gaseous GaBr3(thf), name: tribromo(tetrahydrofuran)gallium | ωB97X-D3(BJ) | shortest central atom–ligand distance d(Ga–Br): 2.285 Å | longest Ga(center)–Br(ligand) distance: 2.302 Å | Ga–O distance: 2.004 Å | smallest Br–Ga–Br bond angle: 116 degrees | max. bond angle Br-Ga-Br: 118 degrees | smallest Br–Ga–O valence angle: 99 degrees